Calculated properties

SevenNet-l3i5 (machine-learned potential) run on rhombohedral AgAl₄GdGe₂ [R-3m, rhombohedral] finished: bulk modulus B = 83 GPa
MACE-MPA-0 (machine-learned potential) run on rhombohedral Hf₃MoN₈Sc₃ [R-3m, rhombohedral] finished: bulk modulus B = 210 GPa
DFT (PBEsol) run on cubic Fe₂Ta [Fd-3m, cubic] finished: bulk modulus B = 199 GPa
MACE-MPA-0 (machine-learned potential) run on tetragonal Ca₃Fe₂I₂O₅ [I4/mmm, tetragonal] finished: bulk modulus B = 49 GPa
DFT-LDA run on cubic BaO₃Tl [Pm-3m, cubic] finished: bulk modulus B = 123 GPa
SevenNet-l3i5 (machine-learned potential) run on rhombohedral Cd₃Te₄Zn [R3m, rhombohedral] finished: bulk modulus B = 36 GPa
DFT (PBEsol) run on CdCrSi4O10 [P4/ncc] finished: bulk modulus B = 116 GPa
PET-OMat-S (machine-learned potential) run on hexagonal BiIrSbZr₆ [P-62m, hexagonal] finished: bulk modulus B = 108 GPa
SevenNet-l3i5 (machine-learned potential) run on Zr2FeAs2 [P63/mmc] (remark: doubtful: it relaxed to a cell whose proportions differ from the given one's by over 8%) finished: bulk modulus B = 143 GPa
PET-OMAD-S (machine-learned potential) run on Ag5Sn4 [I4/mmm] finished: bulk modulus B = 73 GPa
CHGNet 0.3.0 (machine-learned potential) run on monoclinic BaLaNiO₆Sb [Cm, monoclinic] finished: bulk modulus B = 136 GPa
SevenNet-l3i5 (machine-learned potential) run on hexagonal PtSrZn₄ [P-6m2, hexagonal] finished: bulk modulus B = 68 GPa